{"formula": "a-SiO₂ (4.1 OH/nm²)", "case": "MoOF4 adsorbed, 1.45 nm² cell", "xc": "rev-vdW-DF2//r2SCAN+rVV10", "remark": "not checked against measurements; one patch of a glass that a learned potential made; the slab has a lower form", "molecular adsorption energy (negative if bound) [eV]": -0.86}